Computed values

compound & space group & case & method & result \\
\hline
W₃Se₄S₂ & Cmcm & - & HSE06+D3 & calculated lowest direct bandgap 1.83 eV; calculated band gap including spin-orbit coupling 1.05 eV; ρ 9.42 g/cm³; energy above the convex hull of competing phases 1 meV atom⁻¹ \\
NbO(PO4) & P212121 & (012) surface & DFT-r2SCAN & γ_surf 1.23 J/m² \\
CaBeSi₂S₆ & I4/mcm & - & r2SCAN+rVV10 & ρ 2.35 g/cm³; energy above the convex hull of competing phases 25 meV atom⁻¹; E_coh per atom 4.60 eV per atom \\
Cu₁₅BeB₁₆PSe₃₁ & P1 & - & r2SCANh & calculated bandgap energy 1.97 eV \\